1. AgTeO4 (space group Cccm): HSE06 calculated E_g 1.75 eV
2. ZnAl2Se2S2 (space group Pm): HSE06 calculated E_g 3.00 eV
3. Rb3AcNp2Te6 (space group C2/m): r2SCAN+rVV10 calculated E_g 1.03 eV
4. AlAg4Ba (space group P-6m2): r²SCAN calculated E_g 0.00 eV
5. Cd3Al2Si3O12 (space group Ia-3d): HSE06 calculated E_g 4.96 eV
6. C16H18Au2Cl2S2 (space group P21/c): r2SCAN+rVV10 calculated E_g 3.80 eV
7. CuS2BrO8 (space group C2/m): r2SCAN+rVV10 calculated E_g 0.00 eV
8. LiPuBr3 (space group P21/m): r2SCAN+U calculated E_g 0.52 eV